Crystal, Space group, Case, Method, Remark, Result, expt.
iron nickel boride (FeNiB₂), -, "(010)-oriented slab, slab thickness of about 7 Å, surface indexed in the ordered cell", r2SCAN, doubtful, vacuum work function 4.75 eV, -
Si3Ge2Sn, P3m1, -, PET-OMAD-S (machine-learned potential), without LO-TO splitting, highest phonon wavenumber at q = 0 (without LO–TO splitting) 451 cm⁻¹, -
MgCuSn, F-43m, "(110) surface, 8.7 Å film", PET-OMAD-S (machine-learned potential), -, surface energy 0.95 J/m^2, -
tungsten molybdenum nitride (WMoN), R3m, "(112̄0) facet, film thickness 7.2 Å", PBEsol, -, vacuum work function 4.30 eV, -
GeSb₂Se₂Te₂, R3̄m, -, LDA, doubtful: it includes the strain energy of another functional's geometry, formation energy per atom -0.07 eV per atom, -
tantalum boride (Ta₃B₂), P4/mbm, -, PBE, -, a-axis lattice constant 6.202 Å; unit cell dimension c 3.298 Å, "a = 6.184, c = 3.286 Å (tetragonal, U3Si2 type)"
V₂Cl₃Br₃, -, "S at the Cl position (S_Cl) in a sheet, 16.7% S doping", LDA+U, "doubtful: the cells may differ in a second way, such as a distortion that only some of them made, so their differences needn't come from the stated change", electron affinity (EA) 6.05 eV, -
niobium nitride (Nb₂N₃), P3̄m1, "(101̄0) facet, film thickness 7.8 Å", r2SCAN, -, vacuum work function 3.73 eV, -
HfTiGeSi3, C2, "(100) surface, 6.5 Å film", PBE, doubtful: it includes the strain energy of another functional's geometry, surface energy 1.67 J/m^2, -
Mn2GaB, Pmn21, "(010) surface, 12.9 Å film", PBEsol, -, mean NN distance 2.102 Å; slab thickness d between the centres of the outermost atoms 10.86 Å; shortest nearest-neighbor distance 1.994 Å, -
Ca₈Bi₃SbO₂, Amm2, -, SevenNet-0 (machine-learned potential), -, transverse acoustic velocity vT in polycrystalline form 2.074 km/s; Debye temperature from elastic constants 229.9 K, -
Ta₂WNb₃C₃N₃, P31m, -, r2SCAN, -, "near-Fermi-level density of states (DOS, window half-width ≈ 0.4 eV) 0.351 states/eV per atom", -
As₂Se₃, R3̄m, "freestanding sheet, 1L", PBE+D3(BJ), -, electron affinity (EA) 4.54 eV, -
strontium platinum gold arsenide (Sr₄PtAu₃As₄), P6₃/mmc, "neutral H in an interstitial position (Hᵢ), 24-atom cell, μi = μi(pure element)", PBE, -, formation energy 0.51 eV, -
vanadium tungsten nitride (VWN₂), Imm2, -, r2SCAN, -, formation energy per atom -0.86 eV per atom, -
spinel CdFe₂O₄, -, -, SCAN, doubtful: it includes the strain energy of another functional's geometry, formation energy per atom -1.53 eV per atom, "formation enthalpy -1069.8 kJ/mol, or -1.584 eV/atom"